Calculated properties

| formula | space group | case | functional | remark | result |
|---|---|---|---|---|---|
| AlB3N2P2 | P3m1 | +2.4% biaxial strain in the (0001) plane | PBE+D3(BJ) | doubtful | energy relative to the unstrained cell 20.45 meV/atom |
| m-hafnium dioxide | - | +1.5% uniaxial strain along [010] | PBE | - | mean electron mass 1.27 m_e |
| In₃Ga₂As₅ | R3m, rhombohedral | -0.8% biaxial strain in the (11-20) plane | LDA | - | volume 25.2 Å³/atom |
| NaSbSeTe | - | sheet | PBEsol | - | lattice constant a 4.236 Å; lattice constant b 4.270 Å; mean distance to the nearest neighbour 2.755 Å; height between the outermost atoms 9.555 Å |